Calculated properties

compound  symmetry  system  theory  remark  PAW-sphere p spin population of the atom [electrons]
sinoite (Si2N2O)  -  pair made of aluminum incorporated on the silicon sublattice and antisite oxygen on the nitrogen sublattice (AlSi–ON), charge -1, spin 1/2, about C1 symmetry, nucleus: N with 3 Si at 1.73 to 1.74 Å, 2.73 Å from the atom with the most spin  HSE06  this charge is never the stable one  0.025
θ-Al2O3  C2/m  Hf on Al's site next to Mg on Al's site, charge +1, spin 1/2, on the Al site with 6 O at a mean 1.93 Å and the Al site with 6 O at a mean 1.93 Å, about C1 symmetry, nucleus: O with 2 Al at 1.73 Å and 1 Mg at 1.97 Å, 2.9 Å from the atom with the most spin  HSE06  HSE06, which gave the structure, may spread the hole too far  0.021
rutile GeO2  P42/mnm  Au on Ge's site, charge 0, spin 1/2, about C2h symmetry, nucleus: O with 2 Ge at 1.87 to 1.92 Å and 1 Au at 1.96 Å, 1.96 Å from the atom with the most spin, mean of 2 alike  HSE06  -  0.010
wurtzite AlN  P63mc, No. 186  pair made of boron incorporated on the aluminum sublattice and magnesium incorporated on the aluminum sublattice (BAl–MgAl), charge 0, spin 1/2, about Cs symmetry, nucleus: N with 4 Al at 1.88 to 1.89 Å, 2.9 Å from the atom with the most spin, mean of 2 alike  HSE06  -  0.029